compound & theory & remark & height of the silver atom over the uppermost atoms of the pristine surface [Å] & off-center displacement of Ag [Å] & r(Ag–nearest Mo) [Å] & AIM atomic charge q_Ag [e] & maximal displacement magnitude among host atoms [Å] \\
\hline
one Ag atom filling a monovacancy 1.4 Å beneath the Mo(100) surface & rev-vdW-DF2 & run without spin, though it may be magnetic & -1.04 & 0.40 & 2.89 & -0.57 & 0.66 \\